DFT results

compound  space group  functional  volume [Å3/atom]
Cr5NbC6  Pmmm  PET-OMat-S (machine-learned potential)  9.1